First-principles data

Task: estimate the DD-RSH-CAM result for a P-site vacancy in tetragonal MgBeSn2P4 in I-4, #82.
Answer: (+1/0) donor level above the valence band 0.68 eV, (+1/0) donor level below the conduction band 1.31 eV, (0/-1) acceptor level above the valence band 1.04 eV and (0/-1) acceptor level below the conduction band 0.94 eV

Task: estimate the r²SCAN result for a neutral Se vacancy in Sc3SeS3 in I4132 (Se-rich).
Answer: defect formation energy (no ionic relaxation) 4.32 eV and ΔM_net 0.0 μ_B